First-principles data

With DFT (r2SCAN), we obtain for LaTcO5 in Cmcm a bulk modulus of 49 GPa.
With r²SCAN+DMFT at 600 K with a fixed double counting, paramagnetic, from the conductivity under 0.5 eV, we obtain for SrLaMn2Sn2 in No. 99 (double counting: fixed, bands: r2scan, kelvin: 600, wavelength: 5000) a plasma energy of the conductivity under 0.5 eV by DMFT of 2.05 eV.
With r²SCAN, quasi-harmonic to first order, we obtain for Nd4Zn12PbSnGe4 in Pm a mean linear thermal expansion at 300 K by r2SCAN of 19.6 10⁻⁶/K, a mean Grüneisen parameter at 300 K by r2SCAN of 2.23 and a thermal pressure coefficient at 300 K by r2SCAN of 4.53 MPa/K.
Calculations on Mg8Ti4O7N5 in C2/m with DFT (r2SCAN) yield a formation energy of -2.46 eV/atom.
Measurements on Bi2MoO6 (Pca21) find a density of 8.28 g/cm³ (koechlinite, X-ray density). Calculations on Bi2MoO6 in No. 29 with DFT (r2SCAN) yield a density of 8.08 g/cm³, an energy above competing phases of -18 meV/atom and a cohesive energy of 4.77 eV/atom.
Calculations on Cu2MgO4 in No. 29 with DFT (r2SCAN) yield a shear modulus of 58 GPa and a Young's modulus of 150 GPa.
With linear response in r²SCAN, we obtain for Ti4NbN4 in No. 8 an electron-phonon coupling λ of 0.55.
Calculations on SrGe3Si4 in No. 164 with DFT (r2SCAN) yield a formation energy of -0.16 eV/atom.
Calculations on a Rb4O(103) slab in No. 139 with r²SCAN+rVV10 yield a surface energy of 0.16 J/m2.
Calculations on ScIrTe3 in Pca21 with DFT (r2SCAN) yield a formation energy of -0.66 eV/atom.
Calculations on MgBe4S5 in No. 4 with r²SCAN+rVV10 yield a shear modulus of 51 GPa and a Young's modulus of 128 GPa.
Calculations on Ba2SiSb2As2 in No. 43 with DFT (r2SCAN) yield a formation energy of -0.80 eV/atom.
With DFT (r2SCAN), we obtain for LaRuSi3 in No. 65 a density of 5.55 g/cm³, an energy above competing phases of 164 meV/atom, a cohesive energy of 5.42 eV/atom and a states at Fermi level of 0.53 per eV per atom.
Calculations on RbB4N4 in No. 187 with DFT (r2SCAN) yield a density of 1.71 g/cm³, an energy above competing phases of 29 meV/atom, a cohesive energy of 6.16 eV/atom and a states at Fermi level of 0.09 per eV per atom.
Calculations on Sc3Sb2Te in Cmcm with DFT (r2SCAN) yield a volume of 25.9 Å³/atom.
With G0W0 from r²SCAN, we obtain for HfTa2TeO10 in No. 119 an electrons' onset of fast impact ionisation by G0W0 of 10.0 eV, a calculated band gap by G0W0, as the ionisation rates use it of 2.40 eV, a holes' onset of fast impact ionisation by G0W0 of 6.6 eV and a lifetime of electrons 15 eV above the conduction bottom by G0W0 of 2.51 fs.
With hybrid DFT (HSE06), we obtain for Li2BiAuO4 in No. 140 an electronic permittivity of 6.67, a lowest optical vibration at Γ of -214 cm⁻¹ and a highest vibration at Γ, with the longitudinal shift of 652 cm⁻¹.
With DFT (r2SCAN), we obtain for a Ti3NbC4(001) slab in No. 139 a surface energy of 1.69 J/m2.
With DFT (PBEsol), we obtain for CsTl2CuTiTe4 in No. 19 a shear modulus of 9 GPa and a Young's modulus of 23 GPa.
Calculations on ScGaO3 in No. 33 with DFT (PBEsol) yield a net magnetic moment of 0.00 μB/atom.
Calculations on Be4O3(SeO4) in P1 with DFT (r2SCAN) yield a lattice thermal conductivity along a at 300 K by the Boltzmann equation in r2SCAN of 8.96 W/(m K), a lattice thermal conductivity along b at 300 K by the Boltzmann equation in r2SCAN of 8.87 W/(m K), a lattice thermal conductivity along c at 300 K by the Boltzmann equation in r2SCAN of 2.68 W/(m K), a free path beyond which half of the heat is carried at 300 K by the Boltzmann equation in r2SCAN of 27.6 nm, a mean lattice thermal conductivity with one isotope of each element at 300 K by the Boltzmann equation in r2SCAN of 6.97 W/(m K) and a share of the heat-carrying phonons' scattering that is by four-phonon collisions at 300 K by the Boltzmann equation in r2SCAN of 14.1 %.
With r²SCAN+U, we obtain for Mo2O5 in No. 59 a net magnetic moment of 0.00 μB/atom.
With r²SCAN+rVV10, we obtain for SeO2 in No. 4 a shear modulus of 14 GPa and a Young's modulus of 34 GPa.
Calculations on LiGa3Sb2S2 in No. 115 with DFT (r2SCAN) yield a calculated least direct gap of 0.23 eV.